Computed values

## rutile NiF2 in P42/mnm, ε_biax = +3% in the (001) plane, all other strains zero
CHGNet 0.3.0 (machine-learned potential) results
wavenumber of the lowest-lying optical phonon at the Brillouin zone centre (negative if imaginary): 69.02 1/cm